Simulation summary

With vdW-DF-cx, we obtain for Tb2PbO (space group P4/nmm) (remark: 4f moments left out) a magnetic moment per atom of 0.00 μB per atom.